Simulation summary

Q: What does rVV10 give for Sn$_3$S$_2$Se$_2$Te$_2$ (P3m1) (on the lattice of Pt3S2Se2Te2)?
A: The calculated energy band gap is 0.00 eV.

Q: What does HISS give for PdGa (Pm-3m)?
A: The calculated energy band gap is 0.00 eV.

Task: estimate the DFT-LDA result for Pd3PtPb4 (Pm) (on the lattice of Pd3PtSn4).
Answer: DOS near E$_F$ (about ±0.2 eV) 0.301 states/eV per atom

Q: What does PBE0 give for ordered In$_{0.6}$Al$_{0.4}$P$_{0.6}$As$_{0.4}$ (R3m) (at 6 GPa)?
A: The calculated energy band gap is 2.15 eV.